VCrB4 (vanadium chromium boride) (P6/mmm, hexagonal), (10-12) facet
functional: DFT (r2SCAN)
E_surf: 2.3 J/m2

Cl2SY2 (R-3m, rhombohedral), (0001) facet
functional: r²SCAN+D4
E_surf: 0.1 J/m2

Ca5Au3 intermetallic (I4/mcm, tetragonal), (105) facet
functional: r²SCAN+rVV10
remark: perhaps lowered by a distortion
E_surf: 0.8 J/m2

MnAs2O6 (P-31m), (21-31) surface
functional: DFT (r2SCAN)
E_surf: 1.1 J/m2

Hf2TiCo2Si3 (hafnium titanium cobalt silicide) (Cmcm, orthorhombic), (001) facet
functional: DFT (r2SCAN)
E_surf: 2.2 J/m2

C15 Fe2Zr, (100) facet
functional: DFT (r2SCAN)
E_surf: 2.5 J/m2

ZrCu4Ag intermetallic (F-43m, cubic), (211) facet
functional: DFT (PBEsol)
E_surf: 1.9 J/m2

MgCdO2 (magnesium cadmium oxide) (Pna2_1, orthorhombic), (110) facet
functional: DFT (r2SCAN)
E_surf: 1.2 J/m2

PbZrO4 (lead zirconium oxide) (I4_1/a, tetragonal), (114) facet
functional: DFT (r2SCAN)
E_surf: 1.0 J/m2

fergusonite LaNbO4 (C2/c), (22-1) surface
functional: r²SCAN+rVV10
E_surf: 1.2 J/m2

Gd3GaO (gadolinium gallium oxide) (Pnma, orthorhombic), (001) facet
functional: DFT (r2SCAN)
E_surf: 1.1 J/m2

Sc6Fe2Al intermetallic (Immm, orthorhombic), (011) facet
functional: DFT (r2SCAN)
E_surf: 1.5 J/m2

FeO24P6Sb3 (R3, rhombohedral), (11-20) facet
functional: r²SCAN+U
remark: may be polar
E_surf: 1.3 J/m2

LiCo3Ga4 (Pmmm), (010) surface
functional: DFT (r2SCAN)
E_surf: 1.1 J/m2

Hf2CuSi4 (hafnium copper silicide) (Cmcm, orthorhombic), (111) facet
functional: DFT (r2SCAN)
E_surf: 1.9 J/m2

BaTa2O6 (barium tantalum oxide) (P-31m, trigonal), (0001) facet
functional: DFT (r2SCAN)
E_surf: 0.7 J/m2

NiRh3 intermetallic (P6_3/mmc, hexagonal), (20-21) facet
functional: DFT (r2SCAN)
E_surf: 2.3 J/m2

GeS2Sc4 (Cmcm, orthorhombic), (130) facet
functional: DFT (r2SCAN)
E_surf: 0.9 J/m2

Cu3S2Se2Ta (Cmm2, orthorhombic), (001) facet
functional: DFT (r2SCAN)
E_surf: 0.5 J/m2

K2PaF7 (potassium protactinium fluoride) (C2/c, monoclinic), (31-2) facet
functional: DFT (r2SCAN)
E_surf: 0.3 J/m2

Hf3SnC (hafnium tin carbide) (Cmcm, orthorhombic), (021) facet
functional: DFT (PBEsol)
E_surf: 2.1 J/m2

NbCoB2 (niobium cobalt boride) (Pnma, orthorhombic), (001) facet
functional: DFT (r2SCAN)
E_surf: 2.7 J/m2

Hf2ZrCo9 intermetallic (R-3m, rhombohedral), (10-17) facet
functional: DFT (r2SCAN)
E_surf: 2.5 J/m2

chalcopyrite AgInS2 (I-42d), (102) surface
functional: r²SCAN+rVV10
E_surf: 0.6 J/m2

LaRhBi2 intermetallic (P4/nmm, tetragonal), (101) facet
functional: r²SCAN+rVV10
E_surf: 0.8 J/m2

As8K5Li3O40Ti8 (P1, triclinic), (101) facet
functional: DFT (r2SCAN)
remark: may be polar
E_surf: 0.9 J/m2

Mn2FeAl3 intermetallic (P4/mmm, tetragonal), (110) facet
functional: DFT (r2SCAN)
E_surf: 1.8 J/m2

As4K2SiZn3 (Ibam, orthorhombic), (001) facet
functional: DFT (r2SCAN)
E_surf: 0.3 J/m2

ScInS3 (scandium indium sulfide) (Cmc2_1, orthorhombic), (010) facet
functional: r²SCAN+rVV10
E_surf: 0.1 J/m2

Ca6Al7O16F (I-42d), (100) surface
functional: DFT (r2SCAN)
remark: may be polar
E_surf: 1.5 J/m2

Hg8In intermetallic (I4/mmm, tetragonal), (411) facet
functional: r²SCAN+rVV10
E_surf: 0.5 J/m2

weberite-type Ca2O7Sb2, (013) facet
functional: DFT (r2SCAN)
remark: may be polar
E_surf: 1.7 J/m2